- rearranged form of bare monoclinic HfO2(001), then modified (O replaced by 2 Br: 0.9 per nm²), recoil ejection of HfBr from the surface, kick along the outward normal to the group HfBr as a whole with ligands that it shared with its neighbours, which has 5 Hf-O and 2 Br-Hf bonds to the surface and whose Hf lies 1.92 Å below the highest atom, 1.06 nm² cell at 0 K, one trajectory after a recoil of 20.49 eV, the departing fragment being the kicked atoms with any ligands that hung on them, less any that have broken away: r2SCAN molecular dynamics magnetic moment within the departing fragment's atomic spheres at 115.91 fs 0.00 Bohr magnetons, magnetic moment within the departing fragment's atomic spheres at 140.32 fs 0.00 Bohr magnetons, magnetic moment within the departing fragment's atomic spheres at 167.04 fs 0.00 Bohr magnetons, magnetic moment within the departing fragment's atomic spheres at 197.45 fs 0.00 Bohr magnetons, magnetic moment within the departing fragment's atomic spheres at 236.13 fs 0.00 Bohr magnetons, magnetic moment within the departing fragment's atomic spheres at 278.13 fs 0.00 Bohr magnetons
- initially clean Al(111) with 10.9 Cl atoms added per nm², recoil ejection of AlCl2 from the surface, outward-normal kick to AlCl2 (2× Al-Cl surface bonds, Al at −1.96 Å relative to the highest atom), 0.83 nm² cell area, 0 K, one trajectory, 3.154 eV recoil, fragment comprising the kicked atoms and ligands that remained bound to them, less any that dissociated: r2SCAN molecular dynamics magnetic moment within the departing fragment's atomic spheres at 666.4 fs 0.00 Bohr magnetons